{"compound": "alpha-Al2O3", "system": "carbon-fluorine pair (C(Al)–F(O)), charge +1, spin 1/2, about C1 symmetry", "method": "DD-PBE0 on HSE06 geometries", "net spin on all the Al atoms [electrons]": 0.05, "net spin on all the C atoms [electrons]": 0.69, "net spin on all the F atoms [electrons]": 0.00, "net spin on all the O atoms [electrons]": 0.27}